Computed values

[r2SCAN+rVV10] pristine Cu(100), O atom (bonded to 4 Cu of the surface) of reacted O3 (split into O (on Cu) and O2 (on Cu)), coverage 0.99 per nm² (remark: other products may be lower): min. O-Cu bond length (to surface) = 1.91 Å, maximum bond length r_max(O–Cu_surf) = 2.02 Å, height h above the top non-H atom of the adsorbate-free slab = 0.8 Å